Computed values

Compound & Space group & System & Method & Remark & Maximum binding energy among the configurations examined (attraction positive) [eV] \\
\hline
cubic molybdenum & Im$\bar{3}$m & Cu-P pair (Cu on Mo's site and P on Mo's site), 108-atom host supercell & PBEsol on rescaled r²SCAN geometries & the same calculation in r2SCAN missed its lab check on indium's pairs in Cu and Ag & 0.157 \\